Computed values

gas-phase reaction NiCl2(C2H4) → NiCl2 + C2H4 | CCSD(T)//PBE0-D3(BJ) (remark: the program warned about an electronic state) | bond dissociation energy at 298 K (as an enthalpy): 77.0 kJ/mol
the gas-phase reaction Mg(mmp)2 → Mg(mmp) + mmp, mmp: 1-methoxy-2-methyl-2-propoxo | r2SCAN-D4//PBE0-D3(BJ) (remark: not checked against measurements) | bond dissociation energy at 298 K (as an enthalpy): 453.5 kJ/mol
gas-phase reaction TeI → Te + I | PBE0-D3(BJ) (remark: spin-orbit coupling is treated only roughly) | bond dissociation energy at 298 K (as an enthalpy): 189.8 kJ/mol | ΔS of reaction at T = 298 K and p = 1 bar: 92 J/(mol K)
gas-phase reaction CuCl(C2Me2) → CuCl + butyne, C2Me2: 2-butyne, butyne: 2-butyne | ωB97M(2)//PBE0-D3(BJ) (remark: this method missed its lab check) | bond dissociation energy at 298 K (as an enthalpy): 191.9 kJ/mol